Simulation summary

compound  system  method  remark  shortest distance across the vacancy, W-W [Å]
W vacancy in a stack of orthorhombic Hf0.5Zr0.5O2 between W(001) electrodes  in the electrode's outer plane at interface 1, at a site bonded to 2 Hf + 8 W, 7.5×10¹³ per cm²  r²SCAN  one site in one model; the defect moves or rebonds away from this site  2.60